gaseous Hf(GeH3)(NMe2)3, name: tris(dimethylamido)(germyl)hafnium; ωB97X-D3(BJ); zero-point energy 7.315 eV
gaseous AlMe2(NC4H8)⁺, doublet, cation of: dimethyl(pyrrolidino)aluminium; ωB97X-D3(BJ); zero-point energy 5.184 eV